DFT results

double perovskite MgLa2GeO6 (biaxially strained by -3% in the (0001) plane) was studied in HSE06+BSE, where its RI at 589 nm (incl. excitons) equals 2.141.
Within DFT-PBEsol, YCrFeCoC (Pmmm) (-3% biaxial strain in the (001) plane) is found to have an electronic density of states near the Fermi level (within about 0.2 eV) of 0.829 states/eV per atom, a spin polarization near E_F of -20.30 %, a largest on-site spin moment of 1.114 μ_B, an E(ε) − E(0) of 26.81 meV per atom and a mean in-plane stress (negative in compression) of -13.10 GPa.
Within EAM (force field), CoPdNi6 (P-6m2) is found to have a bulk modulus B of 162 GPa.
Within Hartree-Fock, As1 Cu1 N2 (No. 43) (I-4 ordered phase) is found to have a calculated band gap of 10.02 eV.
Within LC-ωPBE, Cr1 Ge2 (No. 180) is found to have a calculated min. direct gap of 5.368 eV.
Within DFT-PBEsol, Ba1 F1 K1 Te1 (No. 129) (remark: doubtful) is found to have a harmonic average of the effective mass of holes over crystal directions of 1.034 mₑ.
Within DFT (LDA), Ba2 Cu1 Fe1 O3 S1 (No. 129) (biaxially strained by -3.6% in the (100) plane) is found to have a magnetic moment of 0.55 μB/atom.
Within DFT-PBEsol, Al1 Mn2 (No. 139) is found to have a formation energy from the elements of -0.29 eV per atom.
CoAgCuAl5 (P3m1) was studied in DFT (LDA), where its calculated band gap equals 0.00 eV.
Within DFT-PBEsol, Au2 Ba3 O1 Sr1 (No. 1) is found to have a mean atomic volume of 31.2 Å^3/atom.
As1 Ga1 In3 Sb3 (No. 160) (+1.6% (10-10) biaxial strain, out-of-plane dimension fixed) was studied in DFT-PBEsol, where its average nearest-neighbor distance equals 2.716 Å, its shortest As–X distance (X in the first shell) equals 2.666 Å and its maximum distance from As to its first-shell neighbors equals 2.730 Å.
Within GAM, Al2 Ir1 Sr2 (No. 12) (remark: doubtful: it relaxed to a cell whose proportions differ from the given one's by over 8%) is found to have an electronic density of states near the Fermi level (within about 0.2 eV) of 0.587 states/eV per atom.
Na2LaReN4 (I-4) was studied in DFT-r2SCAN, where its mass density equals 5.067 g/cm3, its average nearest-neighbor distance equals 2.053 Å, its lattice constant a equals 5.375 Å, its lattice parameter c equals 9.691 Å and its mean Na-site bond distance (CN = 4) equals 2.458 Å.
Within MACE-MPA-0 (machine-learned potential), C1 Cr1 Ga1 V1 (No. 164) is found to have a bulk modulus B of 166 GPa.
Br2 F4 Pb3 (No. 164) was studied in DFT-r2SCAN, where its Voigt–Reuss–Hill shear modulus equals 10.11 GPa, its Hill-averaged Young's modulus equals 26.47 GPa, its elastic tensor component C11 equals 52.88 GPa, its elastic tensor component C12 equals 21.63 GPa and its elastic tensor component C13 equals 13.11 GPa.
Al4 Co1 Ir1 Rh2 (No. 166) was studied in MACE-MPA-0 (machine-learned potential), where its bulk modulus B equals 209 GPa.
Li1 Sb1 Se2 (No. 166) was studied in DFT-PBEsol, where its Debye temperature from elastic constants equals 261.9 K.
Ag2 Hg1 S3 Si1 Te1 (No. 8) (biaxially strained by -2% in the (010) plane) was studied in DFT-HSE06, where its calculated band gap equals 1.18 eV.
MnFe8Co3Pd4 (P4mm) was studied in PET-OMat-S (machine-learned potential), where its bulk modulus B equals 169 GPa.
Within DFT-r2SCAN, Fr2 H4 Pd1 (No. 139) is found to have a bulk modulus B of 12 GPa.
Within DFT-HSE06, ScFeSi (Pnma) is found to have an electronic density of states near the Fermi level (within about 0.4 eV) of 0.622 states/eV per atom.
HfZrSe6 (Pm) was studied in rev-vdW-DF2, where its mean atomic volume equals 23.6 Å^3/atom.
Within DFT-r2SCAN, Ga2 La1 Zn4 (No. 65) (pressurized to 10 GPa) is found to have an electronic density of states near the Fermi level (within about 0.2 eV) of 0.268 states/eV per atom.
Within DFT-r2SCAN, AgCuAu3Sn3 (P3m1) is found to have a mean atomic volume of 21.2 Å^3/atom.
Ac2 Cd1 O4 (No. 139) (in the MgAc2O4 lattice) was studied in DFT-PBEsol, where its electronic density of states near the Fermi level (within about 0.2 eV) equals 0.070 states/eV per atom, its Voigt–Reuss–Hill shear modulus equals 64.87 GPa, its Hill-averaged Young's modulus equals 177.3 GPa, its elastic tensor component C11 equals 392.6 GPa, its elastic tensor component C12 equals 128.7 GPa and its elastic tensor component C13 equals 150.2 GPa.
Within PET-OMat-S (machine-learned potential), Bi2 O2 Se1 (No. 139) (-1.6% [100] uniaxial strain) is found to have an E(ε) − E(0) of 1.843 meV per atom and a uniaxial stress (+ tensile, − compressive) of -1.758 GPa.
Within DFT-r2SCAN, Lu1 Mg2 O2 P2 Y1 (No. 10) is found to have a formation energy from the elements of -2.21 eV per atom.
Al1 Fe1 Ir6 (No. 123) (120° spiral magnetic order) was studied in DFT (LDA) (remark: doubtful), where its magnetic moment equals 0.00 μB/atom.
CuFeBr2I2 (P1) (-2% biaxial strain in the (010) plane) was studied in DFT-r2SCAN, where its magnetic moment equals 0.00 μB/atom.
Within DFT-HSE06, Ba3CaRu2S9 (P-3m1) (remark: doubtful: it includes the strain energy of another functional's geometry) is found to have a formation energy from the elements of -1.06 eV per atom.
Within DFT-PBEsol, C1 Cd1 Cr2 (No. 160) is found to have a formation energy from the elements of 0.00 eV per atom.
Cr1 Mo1 N4 V2 (No. 164) (P-3m1 chemical order, 9% hetero-pairs) was studied in DFT-r2SCAN, where its mean atomic volume equals 8.8 Å^3/atom.